Within RPBE//r2SCAN+rVV10, the etch step *PdCl + *Cl → PdCl2(g) (the Pd is an adatom, and takes Cl from the terrace) on (111) surface of palladium carrying 3.8 Cl per nm² on the terrace (A = 1.05 nm² per surface cell) (remark: not checked against measurements; its electronic state is in doubt; the saddle may be that of another motion) is found to have an E_act of 0.01 eV and a reverse barrier from the adsorbed products of 0.42 eV.
Within rev-vdW-DF2//r2SCAN+rVV10, the ligand transfer F* + NbCl5 → Cl* + NbFCl4, which hands Cl to a top Al atom (originally bonded to 6 F) on α-AlF3(01-12) at its sixfold site (1.92 nm² cell) (remark: r2SCAN+rVV10 missed its lab check on barriers; a higher saddle may lie on the way; a lower path may exist) is found to have a forward activation barrier starting from the adsorbed reactant of 1.18 eV, a transition-state energy vs. reactants at infinite separation of -0.28 eV and a reverse barrier from the adsorbed products of 0.95 eV.